First-principles data

α-cristobalite SiO2(101) with 4.9 single Si-OH groups per nm², reaction O-SiH3* + O3 → O-SiH2(OOOH)* (oxidant's insertion; following O-H* + SiH3(NiPr2) → O-SiH3* + HNiPr2; the grafted Si is bonded to one O of the surface), 1.63 nm² cell
functional: rev-vdW-DF2//r²SCAN+rVV10
remark: not checked against measurements; one determinant describes ozone poorly
Ea from the adsorbed state: 0.33 eV
apparent activation energy (TS relative to the separated reactants): 0.07 eV
reverse barrier: 3.68 eV
overall activation energy, largest rise from any state to a later one: 0.33 eV